DFT results

non-crystalline HfO2 carrying 6.7 OH per nm² of surface, Cl atom (in Cl2Hf; bonded to Hf; accepting an H bond from O) of the adsorbed product of the step O-H* + O-HfCl3* → (O)2HfCl2* + HCl (earlier: HfCl4 binds at O-H and loses Cl as HCl), θ = 0.84 nm⁻²
functional: HSE06 ΔSCF on r2SCAN+rVV10 geometries
remark: its lab check passed, but had no case like this; one small patch, and a learned potential made the glass; the product may have lower forms
Cl 2p3/2 BE (vs. E_vac of the adsorbate-free surface, one-point calibration to experiment): 203.04 eV

hydroxylated wurtzite ZnO(0001), with 5.6 bridging OH per nm², Cl atom (in Cl4Ta; bonded to Ta; Cl-Ta 2.42 Å) of reacted TaCl5 (split into Cl4Ta (on O and Zn) and Cl (on Zn)), coverage 0.92 per nm²
functional: HSE06 ΔSCF on r2SCAN+rVV10 geometries
remark: its lab check passed, but had no case like this; the slab has an unscreened polarization field; the slab's own field lowers the top's lines by roughly 0.2 eV against the substrate's; other products may be lower
Cl 2p3/2 BE (vs. E_vac of the adsorbate-free surface, one-point calibration to experiment): 201.21 eV

non-crystalline Al2O3 carrying 7.2 OH per nm² of surface, Cl atom (bonded to Mo; accepting 2 H bonds from O; one of 4 alike) of intact adsorbed MoCl5, θ = 0.90 nm⁻²
functional: HSE06 ΔSCF on r2SCAN+rVV10 geometries
remark: its lab check passed, but had no case like this; one small patch, and a learned potential made the glass; the surface is metastable, as it has a lower form
Cl 2p3/2 BE (vs. E_vac of the adsorbate-free surface, one-point calibration to experiment): 203.87 eV

clean W(110) surface, Cl atom (in ClTi; bonded to Ti, and to W of the surface) of the adsorbed product of the step TiCl2* → TiCl* + Cl* (earlier: TiCl4 dissociates at its bond to Cl, then the fragment gives Cl to the face), θ = 0.88 nm⁻²
functional: r2SCAN ΔSCF on r2SCAN+rVV10 geometries
remark: its lab check passed, but had no case like this; the product may have lower forms
BE(Cl 2p3/2) relative to the Fermi edge with single-line experimental calibration: 198.98 eV

clean (101)-oriented anatase-type TiO2 surface, Cl atom (bonded to Si, and to Ti of the surface) of intact adsorbed Si2Cl6, θ = 0.86 nm⁻²
functional: PBEsol ΔSCF on r2SCAN+rVV10 geometries
remark: its lab check passed, but had no case like this; at best metastable, as a reacted form is lower
Cl 2p3/2 BE (vs. E_vac of the adsorbate-free surface, one-point calibration to experiment): 205.85 eV

α-cristobalite SiO2(101) surface with 4.9 single silanol groups per nm², Cl atom (in Cl2HOV; bonded to V; one of 2 alike) of the adsorbed product of the step O-VCl3* + H2O + H2O → O-VCl2(OH)* + HCl + H2O (earlier: VCl4 binds at O-H and loses Cl as HCl), θ = 0.61 nm⁻²
functional: r2SCAN ΔSCF on r2SCAN+rVV10 geometries
remark: its lab check passed, but had no case like this; the product may have lower forms
Cl 2p3/2 BE (vs. E_vac of the adsorbate-free surface, one-point calibration to experiment): 204.48 eV

bare (-111) surface of monoclinic ZrO2, Cl atom (bonded to 2 Zr of the surface) of reacted WCl6 (split into Cl5W (on O and Zr) and Cl (on Zr)), θ = 0.75 nm⁻²
functional: PBEsol ΔSCF on r2SCAN+rVV10 geometries
remark: its lab check passed, but had no case like this; other products may be lower
Cl 2p3/2 BE (vs. E_vac of the adsorbate-free surface, one-point calibration to experiment): 203.13 eV

clean Co(0001) surface, Cl atom (bonded to Ta) of intact adsorbed TaCl5, θ = 1.19 nm⁻²
functional: r2SCAN ΔSCF on r2SCAN+rVV10 geometries
remark: its lab check passed, but had no case like this; a charge-transfer final state, so the main line may lie higher
BE(Cl 2p3/2) relative to the Fermi edge with single-line experimental calibration: 197.78 eV